Calculated properties

compound	observed	functional	ΔH_f [eV atom⁻¹]
A-type Y2O3	Y2O3 (Ia-3): formation enthalpy -1905.3 kJ/mol (298 K)	DFT-r2SCAN	-3.9